| formula | system | functional | remark | (+4/+3) charge transition level above the a-In₂O₃ VBM [eV] | (+2/+1) charge transition level above the a-In₂O₃ VBM [eV] | (+2/-1) charge transition level above the a-In₂O₃ VBM [eV] | (+1/0) charge transition level above the a-In₂O₃ VBM [eV] |
|---|---|---|---|---|---|---|---|
| N substituting for O near the a-HfO₂/a-In₂O₃ interface | 2.3 Å into the amorphous In2O3 from interface 1 | hybrid DFT (HSE06) | one site in one model; one charge is only metastable; the glass itself may hold the carrier; includes a wider rearrangement of the stack; this method missed its lab check | 2.29 | 2.12 | 2.10 | 2.29 |